DFT results

With scalar-relativistic Hartree-Fock, we obtain for a neutral Sc atom interacting with a neutral Au atom in vacuum (lowest electronic state found, relative to the separate atoms) (remark: not checked against measurements) a two-body interaction energy at 0.3 Å separation of 9382.8 eV, a two-body interaction energy at 0.35 Å separation of 6296.5 eV, a two-body interaction energy at 0.4 Å separation of 4329.7 eV, a two-body interaction energy at 0.45 Å separation of 3052.6 eV, a two-body interaction energy at 0.5 Å separation of 2212.0 eV and a two-body interaction energy at 0.6 Å separation of 1239.4 eV.
With transition-state theory on optB88-vdW//r2SCAN+rVV10, we obtain for the reaction O-[C6H11]* + Ru(EtCp)2 → O-Ru(EtCp)* + [C6H11]EtCp (Ru(EtCp)2 = bis(ethylcyclopentadienyl)ruthenium) at a full inhibitor layer of 3-hexyne (bound by hexyne + H* → C6H11*; 2.5 per nm²) on amorphous HfO2 with 6.7×10¹⁴ OH/cm² (1.19 nm² cell, gas at 10 Pa) (remark: not checked against measurements; an unconfirmed saddle; one patch of a glass that a learned potential made; with estimated vibrations) a log10 of the forward rate constant from the adsorbed state (s⁻¹) at 250 °C of -21.1.
Calculations on a silver–hydrogen defect pair (Ag_Zn–H_i) in wurtzite zinc oxide in P6_3mc (charge 0, Cs symmetry, local vibrational mode: the highest of 4, mainly a stretch of O-H) with r²SCAN yield a harmonic wavenumber of 3376 cm⁻¹, a harmonic frequency with the defect's H replaced by D of 2455 cm⁻¹ and a harmonic LVM frequency with one ¹⁶O located 0.98 Å from the defect H replaced by ¹⁸O of 3365 cm⁻¹.
With r2SCAN + harmonic transition-state theory, we obtain for bromine interstitial migration in cubic nickel monoaluminide in Pm-3m (remark: not checked against measurements; the small cell strains the interstitial, raising its energy; the small cell strains the saddle, raising its energy; most of the impurity would be trapped at vacancies, so a measured diffusivity would be lower) a log₁₀ D (D in m²/s) at 100 °C of -12.2, a log₁₀ D (D in m²/s) at 400 °C of -9.9, a log₁₀ D (D in m²/s) at 800 °C of -8.9, a diffusion E_a (local Arrhenius slope, 400 °C) of 0.37 eV and a base-10 logarithm of the Arrhenius prefactor for diffusion in m²/s at 400 °C of -7.2.
Calculations on a Cl atom (bonded to 3 Ru of the surface) of the adsorbed product of the step MoO2Cl2 → MoO2Cl* + Cl* on (2×2)-O/Ru(0001) (0.25 ML, hcp hollow) (coverage 0.99 per nm²) with RPBE ΔSCF on r2SCAN+rVV10 geometries (remark: its lab check passed, but had no case like this; the product may have lower forms) yield a Cl 2p3/2 core-level binding energy (CLBE, Fermi-level reference, aligned to one measured peak) of 198.63 eV.
With ωB97M-V/SMD//B3LYP-D4 with no outer waters, we obtain for [Rh(OH)3(H2O)3] in aqueous solution (octahedral, singlet) a WBO(Rh–OH) of 0.55 and a Wiberg index of the rhodium–water bond of 0.23.
Calculations on tantalum interstitial migration in 4H-silicon carbide (path: the lowest for long-range travel within one plane, charge 0) with GGA-PBEsol (remark: a rival form or path lies close; the supercell may bias an open shell's anisotropy; not checked against measurements) yield a slope of migration energy vs. tensile biaxial strain in the (001) plane of -100 meV/%, a lower limit over orientations of the slope of hopping barrier versus tensile strain, uniaxial loading along [100] of -76 meV/% and an upper limit over orientations of the slope of hopping barrier versus tensile strain, uniaxial loading along [100] of -20 meV/%.
Calculations on orthorhombic rhodium silicide in Pnma (0.2 at.% excess Si) with r2SCAN + transition-state theory with r2SCAN vibrations (remark: this method missed its lab check on diffusion in compounds; a lower path may exist) yield a local Arrhenius slope at 300 °C, as an activation energy, of the net-transport (not tracer) diffusivity of Rh in the b direction of 2.84 eV, a log10 of the mass-transport (non-tracer) diffusion coefficient of Rh along the b axis in cm²/s at 100 °C of -42.8, a log10 of the mass-transport (non-tracer) diffusion coefficient of Rh along the b axis in cm²/s at 300 °C of -29.4, a log10 of the mass-transport (non-tracer) diffusion coefficient of Rh along the b axis in cm²/s at 400 °C of -25.7, an Arrhenius prefactor for net Rh transport diffusivity (not tracer diffusivity) along b of 4e-05 cm²/s and an activation volume for net-transport (non-tracer) diffusion of Rh along the b axis of 1.11 atomic volumes.
Calculations on gaseous InMe2(SiH3)⁺ (doublet, cation of: dimethyl(silyl)indium) with ωB97X-D3(BJ) yield a zero-point energy E_ZP of 2.590 eV.
With TASK, we obtain for a Si vacancy defect near the (001) Si/Si3N4 interface (3.8 Å into the Si from interface 1) (remark: one site in one model; shallow levels aren't counted; the defect moves or rebonds away from this site; includes a wider rearrangement of the stack; the carrier is trapped on other atoms nearby) a stable charge state at the Si VBM of 1 e and an equilibrium charge state at E_F = E_C in Si of -2 e.
Calculations on interstitial Ag in wurtzite GaN in P63mc (in its lowest form at each charge) with r²SCAN (remark: not checked against measurements) yield a minimum eigenvalue of the elastic dipole tensor P(q = +2), electron chemical potential at the VBM (positive for a defect that expands the host) of 24.8 eV, an intermediate principal value of the elastic dipole tensor (positive = expansive) for charge state +2, Fermi level at the VBM of 25.5 eV and a highest principal component of the elastic dipole tensor, P_max (charge state +2, Fermi level at the valence band maximum, positive for expansion of the host) of 26.6 eV.
With LDA, we obtain for wurtzite AlN with La on 8.33% of the cation sites, with the dopants confined to every second basal plane (stress-free, Al44La4N48 cell, uniform polarization reversal through the layered hexagonal structure) (remark: not checked against measurements) a ferroelectric switching barrier of 277.3 meV per formula unit, an energy of the switched state referenced to the as-built state, dopants staying on the same sites of 0.0 meV per formula unit and a half the switched polarization along c of 129.5 μC/cm2.
With DD-RSH-CAM, we obtain for the titanium interstitial (Ti_i) in trigonal lithium niobate (remark: a lower state may be missing; less sure for a partly filled d or f shell; the guest may have taken a host atom's site; this method missed its lab check) a (+4/+3) transition level above the valence band of 4.12 eV, a (+4/+3) transition level below the conduction band of 2.17 eV, a (+3/+2) triple donor level above the valence band of 5.32 eV and a (+3/+2) triple donor level below the conduction band of 0.98 eV.
Calculations on P on In's site in bixbyite In2O3 in Ia-3 (in its lowest form at each charge) with HSE (remark: not checked against measurements) yield a ΔE^f (q = +2, E_F = E_v, hydrostatic, ΔV/V_0 = -1.5%) of -42 meV, a ΔE^f (q = +2, E_F = E_v, hydrostatic, ΔV/V_0 = +1.5%) of 28 meV, a change in defect formation energy at -2% biaxial strain in the (001) plane, most favorable orientation, charge state +2, Fermi level at the VBM of -118 meV, a change in defect formation energy at +2% biaxial strain in the (001) plane, most favorable orientation, charge state +2, Fermi level at the VBM of -78 meV, an E_form(ε = -1%) − E_form(ε = 0), uniaxial σ ∥ [110], q = +2, E_F = E_V, lowest-energy orientation of -36 meV and an E_form(ε = +1%) − E_form(ε = 0), uniaxial σ ∥ [110], q = +2, E_F = E_V, lowest-energy orientation of -68 meV.
With ωB97M-V/SMD//B3LYP-D4, we obtain for the aqueous cleavage of the W-O bond of WO2(OH)-OWO2OH (a cluster model of WO3) by OH⁻ (6 further explicit waters, etchant at 1 mol/L, hydrolysis) (remark: this method missed its lab check; the metal has fewer neighbors than in many solids, so may react far more easily than its film; the metal may hold too few waters; ωB97M-V's barriers on metals are below measured ones; forms with a further bridge, which can be much lower, were left out) an electronic part (gas phase) of the Gibbs activation barrier at 25 °C of 27.9 kJ mol⁻¹, a continuum solvation correction ΔΔG_solv to the free-energy barrier at 25 °C of -3.4 kJ mol⁻¹, a ZPE contribution to ΔG‡ at 25 °C of -7.5 kJ mol⁻¹, a thermal contribution to the activation enthalpy (excluding zero-point energy) at 25 °C of 0.4 kJ mol⁻¹ and an entropic contribution (−TΔS‡) to the Gibbs free energy of activation at 25 °C of -1.1 kJ mol⁻¹.
With r2SCAN+rVV10//rev-vdW-DF2, we obtain for an adlayer of atomic I on Ni/Si-terminated NiSi(111) (1.16 nm² cell) (remark: not checked against measurements) an average formation energy per adsorbate at a coverage of 6.0 nm⁻², relative to gas-phase I2 of -1.47 eV, an average formation energy per adsorbate at a coverage of 6.9 nm⁻², relative to gas-phase I2 of -1.35 eV and an average formation energy per adsorbate at a coverage of 7.8 nm⁻², relative to gas-phase I2 of -1.22 eV.
Calculations on gaseous TiCl(OEt)⁻ (doublet, anion of: chloro(ethoxo)titanium) with ωB97X-D3(BJ) yield an internuclear separation R(Ti–Cl) of 2.324 Å, an internuclear separation R(Ti–O) of 1.831 Å and a Cl–Ti–O angle of 178 deg.
With r2SCAN+rVV10, we obtain for W_4 cluster on the clean MgO(100) surface (lowest form found, unreacted with the surface) (remark: this method missed its lab check; the flat form isn't level) a binding energy per atom relative to isolated adatoms (positive = bound) of 2.97 eV, an energy to remove one atom from the cluster as an isolated adatom of 4.56 eV, an E_f/atom, referenced to the bulk metal of 4.00 eV, an average binding energy per atom of the supported cluster, free-atom reference (positive = bound) of 4.35 eV and a reaction energy for dissociation into adsorbed fragments of 2 and 2 atoms of 4.60 eV.
Calculations on boron at the germanium position (BGe) in quartz-type germanium dioxide (charge 0, spin 1/2, about C1 symmetry, nucleus: Ge with 4 O at 1.73 to 1.78 Å, 1.78 Å from the atom with the most spin) with r2SCAN on HSE06 geometries (remark: the isotropic part lacks core polarization) yield an isotropic hyperfine coupling A_iso of the ⁷³Ge nucleus of 24.1 MHz and a ⁷³Ge anisotropic hf coupling A_aniso (A∥ = A_iso + 2A_aniso) of 0.50 MHz.
With r2SCAN with a full core hole, we obtain for a hydroxyl's O at interstitial H (charge +1) in amorphous InGaZnO_x (In/Ga/Zn molar ratio 5/1/3) (remark: such values missed their lab check; a learned potential made the glass; some sites aren't minima in HSE06; some sites include a lasting rearrangement of the glass) a chemical shift of the O K-edge NEXAFS onset from the same atom's defect-free value, mean across 16 sites of 1.84 eV, an O K-edge absorption onset shift relative to the same atom without the defect, minimum over 16 sites of 1.39 eV, a defect-induced shift of the O K-edge XAS onset for the same atom (highest of 16 sites) of 2.26 eV, a SD (1σ) of the shift in O K-edge XANES onset energy over 16 sites of 0.28 eV, a mean shift of the O K-edge absorption onset for the 6 sites coordinated by 2 In and 1 Zn, relative to the same atom in the defect-free structure of 1.94 eV and a shift of the onset of the O K-edge absorption (relative to the same atom without the defect, mean over the 5 sites where it's bonded to 3 In) of 1.73 eV.
Calculations on the reaction O-H* + SiH3(nBu) → O-SiH2(nBu)* + H2 (SiH3(nBu) = butylsilane) on methylated amorphous SiO2 with 2.8 Si-CH3/nm² and 1.4 OH/nm² (model of SiOCH) (1.45 nm² cell, gas at 10 Pa) with transition-state theory on HSE06-D3(BJ)//r2SCAN+rVV10 (remark: not checked against measurements; one patch of a glass that a learned potential made; the slab may have a lower form) yield a log10 of the desorption rate constant of the gaseous product in s⁻¹ at 250 °C of 12.7.
With transition-state theory on optB88-vdW//r2SCAN+rVV10, we obtain for the reaction Ru(CO)3(dmbd·H)* + H2 → RuH(CO)3(dmbd·H)* + H* (with that H on an atom that held the fragment) on amorphous Ta2O5 with 4.7 OH per nm², carrying the product of O-H* + Ru(dmbd)(CO)3 → O-Ru(CO)3(dmbd·H)* (1.27 nm² cell, gas at 10 Pa) (remark: not checked against measurements; a by-product's leaving isn't counted; a product has no bond to the surface, and might desorb; one patch of a glass that a learned potential made; other bonds change too; the precursor's own reaction is doubtful; the product can fall back, so it assumes a further step that takes 1 s; the saddle may be that of another motion; the slab has a lower form; with estimated vibrations) a common logarithm of the net per-site reaction rate in s⁻¹ at 150 °C, competition from other reactions ignored of -11.4, a common logarithm of the net per-site reaction rate in s⁻¹ at 250 °C, competition from other reactions ignored of -11.4, a common logarithm of the net per-site reaction rate in s⁻¹ at 350 °C, competition from other reactions ignored of -11.3 and a common logarithm of the net per-site reaction rate in s⁻¹ at 450 °C, competition from other reactions ignored of -11.3.
Calculations on CH3C(O)CHO* → CH3C(O)CO* + H* on Cu(111) with RPBE//rev-vdW-DF2 (remark: the reactant is unbound in this method, so this means little) yield a transition-state energy relative to the adsorbed reactant of 0.93 eV.
Calculations on H interstitial in 2:3:1 (In:Ga:Zn) amorphous In-Ga-Zn oxide (174-atom sample no. 8, Fermi level at the conduction band minimum, against ½H2) with HSE (remark: a learned potential made the glass; the activation energy is too high, to judge by measurements) yield a formation energy of the most stable site plus percolation barrier for migration, charge +1 of 0.43 eV.
With scalar-relativistic r2SCAN, we obtain for an isolated pair of neutral N and Xe atoms (lowest electronic state found, the interaction energy over the bare nuclei's repulsion) (remark: not checked against measurements) a screening function at an interatomic distance of 1.1 Å of 0.00944, a screening function at an interatomic distance of 1.2 Å of 0.00644, a screening function at an interatomic distance of 1.3 Å of 0.00436, a screening function at an interatomic distance of 1.4 Å of 0.00296, a screening function at an interatomic distance of 1.5 Å of 0.00204 and a screening function at an interatomic distance of 1.6 Å of 0.00145.
With HSE, we obtain for a nitrogen interstitial (N_i) in wurtzite aluminum nitride (charge +2, spin 1/2, about C1 symmetry, nucleus: N with 1 N at 1.19 Å and 1 Al at 1.93 Å, part of the defect and with the most spin) a p-orbital spin population in the atom's PAW sphere of 0.392 electrons.
With ωB97X-D3(BJ), we obtain for the gas-phase addition of CH3OH to VOCl3 to form V(CH3O)(OH)Cl3 a partial charge on the product's vanadium atom (Hirshfeld scheme) of 0.44 e.
With HSE06 on r2SCAN geometries, we obtain for an O atom (bonded to 1 In, 1 Ga and 2 Zn at 1.85 to 2.18 Å) in amorphous-phase InGaZnO4 (defect-free, quenched sample 6) (remark: such values missed their lab check; a learned potential made the glass) a ¹⁷O NMR quadrupolar coupling parameter C_Q of -2.71 MHz.
Calculations on trisilylamine adsorbed on Si(100)-(2×1), with one OH and one H on each dimer, and every OH on the same side of the row (coverage 0.85 per nm², intact) with RPBE-D3//r2SCAN+rVV10 (remark: not checked against measurements) yield an adsorption energy (negative if bound) of -0.50 eV.
Calculations on O at the Σ11 (113)[1-10] symmetric tilt grain boundary in bcc Mo (one solute atom per 0.99 nm²) with r²SCAN (remark: only its sign was checked against measurements) yield a change in Griffith work of interfacial separation per solute atom (Rice-Wang, negative if embrittling), solute kept at the site where cleavage finds it of -1.45 eV and a change in work of separation per unit area (solute left in its as-cleaved position) of -0.24 J m⁻².
Calculations on the gas-phase ion-pair formation e⁻ + HMe-amd → CH3NC(CH3)NH⁺ (rearranged) + CH3⁻ + e⁻ (parent molecule: N,N'-dimethylacetamidine) with r2SCAN-D4//ωB97X-D3(BJ) (remark: not checked against measurements) yield a thermodynamic threshold (T = 0 K) of 9.59 eV.
With rev-vdW-DF2, we obtain for Se-site substitutional SH in a single layer of InSe in vacuum (remark: a shallow level, mostly set by the cell's size; depends on the cell's size; one charge is never the lowest in HSE06 (negative U); such values missed their lab check) a (+1/0) donor level above the valence band of 1.54 eV, a (+1/0) donor level below the conduction band of -0.08 eV and a vacuum-referenced (+1/0) charge transition level of -4.62 eV.